formula	system	functional	remark	projection of the CBM state onto O [%]	CB edge exchange splitting (minority spin minus majority spin) [eV]
BP (F-43m) with O on 3.12% of the P sites (1.3×10²¹ cm⁻³)	periodic array of neutral dopants, at the undoped r2SCAN lattice, site symmetry 3m, no spin-orbit coupling	TASK on r²SCAN geometries	not checked against measurements	1.4	-0.099